DFT results

Q: What does r2SCAN on rescaled PBEsol geometries give for cleavage fracture on a (0001) plane decorated with Y_Co substitutional defects in Co (P63/mmc) (Y coverage 4.78 atoms nm⁻² or 1 per 4 primitive 1×1 cells, no net cell charge, cleavage through a 1.98 Å interlayer gap) (remark: the same calculation in PBEsol missed its lab check)?
A: The segregation energy per Y atom from the bulk to the relaxed fracture surface (negative for an embrittler) is -3.24 eV and the relative change in relaxed W_sep vs. the pure crystal is -56.1 %.